DFT results

1. KGeO₂H in No. 63: DFT (r2SCAN) lowest zone-center optical phonon frequency (negative if imaginary) -28.11 cm^-1, mean electronic dielectric constant ε∞ 2.178, zero-frequency electronic refractive index (directional average) 1.476
2. Cu₂InGaTe₄ in No. 121: MACE-MPA-0 (machine-learned potential) lowest zone-center optical phonon frequency (negative if imaginary) 49.62 cm^-1
3. W2Ru5Cu in Amm2: DFT-PBEsol lowest zone-center optical phonon frequency (negative if imaginary) 99.99 cm^-1, λe-ph 0.313, electronic mean free path ℓ at 300 K 5.410 nm
4. Y₂FeZnC in No. 123: DFT (r2SCAN) lowest zone-center optical phonon frequency (negative if imaginary) 62.00 cm^-1
5. Ba₂SrV₂O₈ in No. 166: DFT-PBEsol lowest zone-center optical phonon frequency (negative if imaginary) -50.75 cm^-1, mean electronic dielectric constant ε∞ 3.998, zero-frequency electronic refractive index (directional average) 1.999, Δn (ne − no) 0.029
6. ZnCd2 in Fm-3m: optB88-vdW lowest zone-center optical phonon frequency (negative if imaginary) 89.91 cm^-1
7. Sc₂In₂YN₅ in No. 12: DFT (r2SCAN) lowest zone-center optical phonon frequency (negative if imaginary) 116.9 cm^-1, mean phonon thermal conductivity κph at a temperature of 300 K 8.200 W m-1 K-1, isotopically pure lattice thermal conductivity κ_pure at 300 K, averaged over x, y and z 8.204 W m-1 K-1
8. Ti₂TaNbCu₈ in No. 12, under biaxial strain of +2% in the (010) plane, other dimensions fixed: PET-OMAD-S (machine-learned potential) lowest zone-center optical phonon frequency (negative if imaginary) 75.43 cm^-1
9. Ca₂Cu₂SbAs in No. 187: DFT-PBEsol lowest zone-center optical phonon frequency (negative if imaginary) 50.68 cm^-1
10. MgCd₂S₃ in No. 156, -3% isotropic strain within the (0001) plane: DFT (r2SCAN) lowest zone-center optical phonon frequency (negative if imaginary) 25.82 cm^-1, mean electronic dielectric constant ε∞ 4.829, zero-frequency electronic refractive index (directional average) 2.197
11. Zr₄W in No. 87, cell parameters taken from Ti₄W: DFT-PBEsol lowest zone-center optical phonon frequency (negative if imaginary) 137.4 cm^-1
12. Zn₃SnSeTe₃ in No. 123: DFT-PBEsol lowest zone-center optical phonon frequency (negative if imaginary) -105.0 cm^-1